compound	space group	method	average volume per atom [Å^3/atom]
ordered CdS0.5Se0.5	R-3m, No. 166	PBEsol	21.0